Computed values

When C13H9N5O5Zn (space group C2/c) is calculated with r²SCAN+rVV10, the electron band mass is 8.00 m_e.
We ran r²SCAN+rVV10 on La4AsN2Te2 (space group C2/m) and found that its electron band mass is 4.50 m_e.
We ran DFT-r2SCAN on Ca3MoO6 (space group R-3) and found that its electron band mass is 2.50 m_e.
When Mg6ZnCoO8 (space group P4/mmm) is calculated with r²SCAN+U, the electron band mass is 45.00 m_e.
When Na3Tl3CoO8 (space group R-3m) is calculated with DFT-r2SCAN, the electron band mass is 0.96 m_e.
We ran DFT-r2SCAN on cubic RbClO4 and found that its electron band mass is 0.60 m_e.
We ran r²SCAN+rVV10 on orthorhombic CsPbBr3 (space group Pnma) and found that its electron band mass is 0.39 m_e.
When Tl3MoF7 (space group Cm) is calculated with r²SCAN+U, the electron band mass is 1.20 m_e.
When TeBr2 (space group P1) is calculated with r²SCAN+rVV10, the electron band mass is 0.91 m_e.
When NaBaBiHfO6 (space group F-43m) is calculated with DFT-r2SCAN, the electron band mass is 0.38 m_e.
We ran DFT-r2SCAN on HfRuIrAl (space group F-43m) and found that its electron band mass is 0.28 m_e.
When La2BiH2I (space group P-3m1) is calculated with DFT-r2SCAN, the electron band mass is 0.47 m_e.